First-principles data

Ta2W3C5 (space group #38) | HSEsol+SOC | mean density of states in a window of roughly ±0.2 eV centred on E_F: 0.393 states/eV per atom
ZrTi3N4O2 (space group #8) | r2SCAN | enthalpy of formation: -2.18 eV per atom
C15 NbCr2 | r2SCAN (remark: without LO-TO splitting) | highest phonon wavenumber at q = 0 (without LO–TO splitting): 409 1/cm
hcp Ti | PBEsol+SOC | mean density of states in a window of roughly ±0.4 eV centred on E_F: 1.307 states/eV per atom
Cs4AuCuAs2 (space group #12) | r2SCAN+rVV10 | enthalpy of formation: -0.54 eV per atom
V4Rh4Ga2BiSb (space group #82), constrained to the Nb4Rh4Ga2BiSb lattice | HSE06 | wavenumber of the lowest-lying optical phonon at the Brillouin zone centre (negative if imaginary): 73.70 1/cm
Cd2Hg2ZnSe5 (space group #160) | r2SCAN | density: 6.475 g cm⁻³ | nearest-neighbor distance averaged over all atoms: 2.599 angstrom | unit cell dimension a: 4.280 angstrom | unit-cell parameter c: 52.69 angstrom | mean bond length between the Se site and its 4 nearest neighbours: 2.627 angstrom
Mg2LaZn2 (space group #139), biaxial ε_∥ = -2%, (110) plane | HSE06 | V/N: 22.8 Å³ per atom